DFT results

Task: estimate the PET-MAD-S 1.6 (machine-learned potential) result for Nb3TaO8 (C222) (+1.5% shear strain between [100] and [001]).
Answer: energy relative to the unstrained cell 1.819 meV/atom and shear stress 3.144 GPa

Task: estimate the r2SCAN+rVV10 result for rhombohedral RuCo3Si4 (R3, rhombohedral) (ε_biax = -2% in the (0001) plane).
Answer: magnetic moment 0.1 μB per atom

Task: estimate the GGA-PBE result for orthorhombic ZrHf2TiS8 (C222, orthorhombic).
Answer: density 4.509 g/cm³, mean distance to the nearest neighbour 2.475 Å, lattice constant a 7.073 Å, lattice constant b 11.07 Å, lattice constant c 7.077 Å and mean distance from the S site to its 3 nearest neighbours 2.511 Å

Task: estimate the GGA-PBEsol result for monoclinic ordered AlAs0.75Sb0.25 (Cm, monoclinic).
Answer: shortest distance from As to its first shell of neighbours 2.442 Å and longest distance from As to its first shell of neighbours 2.499 Å

Task: estimate the GGA-PBEsol result for rhombohedral BiRuO3 (R3m, rhombohedral).
Answer: density of states within about 0.2 eV of the Fermi level 0.668 states/eV per atom, spin polarisation near the Fermi level -2.42 % and largest spin moment on one atom 0.226 μB

Q: What does GFN1-xTB (tight binding) give for trigonal Sn2SiGe3 (P3m1, trigonal) (ε_biax = -1.5% in the (0001) plane)?
A: The volume is 26 Å³ per atom.

Q: What does HSE06+D3(BJ)-ATM give for tetragonal ordered Sc0.8Ga0.2N (I4/mmm, tetragonal) (at the lattice parameters of Sc4InN5)?
A: The calculated smallest direct gap is 1.305 eV.

Task: estimate the SevenNet-l3i5 (machine-learned potential) result for GeSiO4 (C2/m).
Answer: formation energy -2.1 eV per atom

Task: estimate the AM05 result for tetragonal WRuN (I-4m2, tetragonal).
Answer: density of states within about 0.2 eV of the Fermi level 0.744 states/eV per atom

Task: estimate the PET-MAD-S 1.6 (machine-learned potential) result for stannite Cu2CdSiTe4 (I-42m, tetragonal).
Answer: volume 28 Å³ per atom

Task: estimate the r²SCAN result for tetragonal MoGeSi (I4mm, tetragonal).
Answer: formation energy -0.2 eV per atom

Q: What does GGA-PBEsol give for YSc (P-6m2) (+0.75% uniaxial strain along [0001])?
A: The lattice constant a is 3.441 Å, the lattice constant c is 5.357 Å, the density is 4.047 g/cm³, the mean distance to the nearest neighbour is 3.335 Å, the shortest distance from Sc to its first shell of neighbours is 3.335 Å and the longest distance from Sc to its first shell of neighbours is 3.441 Å.

Q: What does GGA-PBEsol give for monoclinic ordered Sn0.75Ge0.25O2 (P2, monoclinic)?
A: The volume is 11 Å³ per atom.

Q: What does GGA-PBE give for trigonal Cu2AlGaO4 (P-3m1, trigonal)?
A: The bulk modulus is 159 GPa.

Task: estimate the bond-order (force field) result for CdZnTe2 (Pmn21) (-1% biaxial strain in the (001) plane).
Answer: volume 30 Å³ per atom

Q: What does DFT-LDA give for tetragonal RuFeGa2 (P4/mmm, tetragonal) (P = 6 GPa)?
A: The volume is 12 Å³ per atom.